Simulation summary

LaTe3, isolated sheet, strained +1% along both in-plane axes / PBEsol (remark: doubtful) / density of states within about 0.2 eV of the Fermi energy: 0.267 states/eV per atom
LiMgSb [P4/nmm] / PBEsol / density of states within about 0.2 eV of the Fermi energy: 0.180 states/eV per atom / G_Hill: 26.47 GPa / Hill Young's modulus EH: 65.78 GPa / elastic stiffness constant C11: 79.86 GPa / elastic stiffness constant C12: 31.50 GPa / elastic stiffness constant C13: 22.70 GPa
Fe5Co2PdNi2 [P4/mmm, No. 123], 2 GPa / vdW-DF-cx / density of states within about 0.2 eV of the Fermi energy: 1.173 states/eV per atom / spin polarization ratio near the Fermi energy: -74.96 % / maximum site-projected spin moment: 2.850 μ_B
ZrTaSi4 [F222, No. 22], uniaxial [001] strain of +3% / PBE / density of states within about 0.2 eV of the Fermi energy: 0.255 states/eV per atom / strain energy: 14.18 meV/atom / uniaxial tensile stress (negative in compression): 9.359 GPa